Simulation summary

When disorder due to antisite defects in HfAl3 (space group I4/mmm) (D0₂₂ structure, long-range order parameter S = 0.75, with 1 for perfect order and 0 for a random alloy) is calculated with r²SCAN on PBEsol geometries, the N(E_F) is 0.40 states/(eV atom) and the per-atom energy increase over the pristine crystal is 0.129 eV atom⁻¹.

When a freestanding (100) thin film (t = 0.61 nm) of ScAl3 (space group Pm-3m) (3 atomic planes, Al termination on each side, ordered N adsorption on the top surface at 6 atoms nm⁻²) is calculated with RPBE on rescaled r²SCAN geometries, the density of states at the Fermi energy per conductor atom is 0.436 states/(eV atom).